formula; space group; system; functional; result
AlRhF₆ (011) surface; P2₁/c; -; r2SCAN; "CO adsorption energy with the functional used in this calculation -2.53 eV; bond length of adsorbed CO 1.125 Å"
TmLuCl₆ (001) surface; C2; -; r2SCAN; CO adsorption energy with the functional used in this calculation -0.02 eV
GaAlF₆ (101̄0) surface; R3̄; -; r2SCAN; "CO adsorption energy with the functional used in this calculation -0.46 eV; bond length of adsorbed CO 1.118 Å"
LiMg₂AlF₈ (001) surface; P4̄2₁m; -; r2SCAN; "CO adsorption energy with the functional used in this calculation -0.41 eV; bond length of adsorbed CO 1.122 Å"
RhSnF₇ (121) surface; Imma; slab: large; r2SCAN; CO adsorption energy with the functional used in this calculation -2.55 eV